DFT results

[PBEsol] RbSiH2 (C2), under biaxial strain of +2% in the (100) plane: mean atomic volume = 23.7 Å^3/atom
[PBEsol] TiCuZnAl (F-43m): mean density of states in a window of roughly ±0.2 eV centred on E_F = 0.557 states/eV per atom, mean Fermi velocity ⟨v_F⟩ = 3.228 10⁵ m/s, G_Hill = 50.37 GPa, polycrystalline Young's modulus (Hill) = 133.9 GPa, second-order elastic constant C11 = 159.6 GPa, second-order elastic constant C12 = 116.5 GPa
[r2SCAN] Zr2Pd3Ag (P4mm): mean atomic volume = 17.6 Å^3/atom
[PBEsol] Mg4N2BrI (R-3m): second-order elastic constant C13 = 23.34 GPa, second-order elastic constant C33 = 137.2 GPa, second-order elastic constant C44 = 27.28 GPa, Poisson's ratio from the Hill-averaged bulk and shear moduli = 0.239, longitudinal wave speed c_L in a polycrystal = 5.745 km/s, v_t (polycrystal) = 3.366 km/s
[r2SCAN] CaAlYZn (P4mm): mean density of states in a window of roughly ±0.2 eV centred on E_F = 0.514 states/eV per atom, mean Fermi velocity ⟨v_F⟩ = 4.408 10⁵ m/s, Drude plasma energy ħω_p averaged over directions = 3.829 eV, intraband plasma energy for polarisation parallel to the basal plane = 3.997 eV, ω_p ∥ c = 3.468 eV, orientation-averaged ρλ product = 18.34 10⁻¹⁶ Ω m²
[v2-sregTM] half-Heusler ZrPdGe (F-43m): calculated band gap = 0.61 eV
[rVV10] Zr3S3SeTe2 (P31m) (remark: doubtful: the gap is so narrow that the bands may be crossed or inverted): calculated band gap = 0.10 eV
[SCAN] MgAg2SiTe4 (I-42m): CBM effective mass = 0.13 m_e
[BEEF-vdW] silver thioarsenate (I-42m): CBM effective mass = 0.12 m_e
[HISS] NiPd3In2 (P-3m1), constrained to the NiCu3In2 lattice: mean density of states in a window of roughly ±0.2 eV centred on E_F = 0.279 states/eV per atom
[PBEsol] Zr4NiRu (I422): ΔE_f = -0.35 eV atom⁻¹
[HSE06] MgZr2Si (P4/mmm): mean atomic volume = 19.1 Å^3/atom